Calculated properties

m-hafnium oxide, cobalt dopant on a hafnium site, total magnetization (μB): 4 for q = +1, 5 for q = 0, metastable minimum for q = +1 by HSE06 (remark: the same atoms are lower as another defect; may be a broken-symmetry spin state; the host also self-traps holes; such energies were too low in their lab check) -> vertical photoionisation energy for hole release from charge state +1 1.52 eV